- amorphous-phase Ru72Al18O10, quenched from the melt: DFT-PBEsol (remark: its elements have begun to separate, so it may depend on the cell's size; a learned potential made the glass) shortest distance from O to the nearest O 2.28 Å, shortest distance from O to the nearest Al 1.72 Å, shortest distance from O to the nearest Ru 1.98 Å, shortest distance from Al to the nearest Al 2.61 Å, shortest distance from Al to the nearest Ru 2.33 Å, shortest distance from Ru to the nearest Ru 2.34 Å